Simulation summary

Compound, Symmetry, System, Functional, Remark, Surface energy [J/m2]
V2Se3(010) surface, Cm, d_slab = 20.6 Å, BEEF-vdW, doubtful: it includes the strain energy of another functional's geometry, 0.21
HgAlSCl, P3m1, "(11-20) surface, 3.6 Å film", HISS+SOC, doubtful: it includes the strain energy of another functional's geometry, 0.15
KHBr2(11-20) surface, P6_3/mmc, d_slab = 12.8 Å, GGA-PBEsol, -, 0.11
MgY2Te4(010) surface, C2/m, d_slab = 6.4 Å, GGA-PBEsol, -, 0.61
BeTlBr3(001) surface, C2/m, d_slab = 5.4 Å, HSE, -, 0.01
Sn2Ge3SeTe4, Imm2, "(100) surface, 8.4 Å film", GGA-PBEsol, -, 0.27
Ti3Pd3Ge2Si(10-10) surface, P-62m, d_slab = 5.7 Å, GGA-PBEsol, -, 2.20
In5P4As(11-20) surface, R-3m, d_slab = 3.9 Å, r2SCAN+SOC, doubtful: it includes the strain energy of another functional's geometry, 0.52
TaV2Co5(100) surface, I4/mmm, d_slab = 9.0 Å, HSE, doubtful: it includes the strain energy of another functional's geometry, 3.27
rock-salt SrS(001) surface, -, d_slab = 14.9 Å, PET-OMat-S (machine-learned potential), -, 0.38
GaAlAsSb(100) surface, Pmm2, d_slab = 14.6 Å, GGA-PBEsol, -, 0.66
NbW(100) surface, P4/nmm, d_slab = 11.3 Å, MACE-MPA-0 (machine-learned potential), -, 2.61
rock-salt AgF(001) surface, Fm-3m, d_slab = 4.9 Å, GGA-PBEsol, -, 0.28
TaMo2N3, P-31m, "(10-10) surface, 4.3 Å film", HSE, doubtful: it includes the strain energy of another functional's geometry, 2.83
Ag3Cu2Al2, R3m, "(11-20) surface, 7.0 Å film", r2SCAN+SOC, doubtful: it includes the strain energy of another functional's geometry, 1.07
Y2Nb2C3(001) surface, C2/m, d_slab = 10.9 Å, HISS+SOC, doubtful: it includes the strain energy of another functional's geometry, 1.88
Hf2PtSi2(100) surface, P4/mbm, d_slab = 12.6 Å, PET-OMat-S (machine-learned potential), -, 1.83
AuBi2Sb(10-10) surface, R-3m, d_slab = 6.2 Å, GGA-PBEsol, -, 0.47
AuCu2Sn3(10-10) surface, P-3m1, d_slab = 7.3 Å, GGA-PBEsol, -, 0.91
PtPdSi2(010) surface, Pmc2_1, d_slab = 6.0 Å, PET-MAD-S 1.6 (machine-learned potential), -, 2.01
In2Ga2N3As(11-20) surface, R3m, d_slab = 3.5 Å, r2SCAN+D3(BJ)-ATM, doubtful: it includes the strain energy of another functional's geometry, 0.81
NbRhAl2(110) surface, P4/mmm, d_slab = 4.1 Å, DFT-LDA, doubtful: it includes the strain energy of another functional's geometry, 2.03
SrTa2O6(10-11) surface, P-31m, d_slab = 10.4 Å, MACE-MPA-0 (machine-learned potential), -, 0.68
La3Pd, Pnma, "(100) surface, 10.8 Å film", r²SCAN, -, 0.90
Mg2LaAu4Zn, R-3m, "(11-20) surface, 9.0 Å film", PET-OMAD-S (machine-learned potential), -, 0.88
PdNiAu6(100) surface, I4/mmm, d_slab = 10.1 Å, SevenNet-l3i5 (machine-learned potential), -, 0.89
Hf2N2Se(100) surface, Immm, d_slab = 7.1 Å, r²SCAN, -, 1.59
PtIn2, I4/mcm, "(101) surface, 10.6 Å film", HSEsol+SOC, doubtful: it includes the strain energy of another functional's geometry, 0.98
SrRuIrSi2(100) surface, I-4m2, d_slab = 12.5 Å, HSE, doubtful: it includes the strain energy of another functional's geometry, 1.92
Cu3InSe4, I-42m, "(100) surface, 11.2 Å film", SevenNet-0 (machine-learned potential), -, 0.53
Au2Sn(101) surface, I4/mmm, d_slab = 6.8 Å, PET-OMat-S (machine-learned potential), -, 0.40
Zr8Si(001) surface, I4/mmm, d_slab = 8.4 Å, PET-OMat-S (machine-learned potential), -, 1.40